Calculated properties

DFT-r2SCAN predicts that Li2MgN2H2 in Pbcn has a distance to the next valence band of 0.15 eV.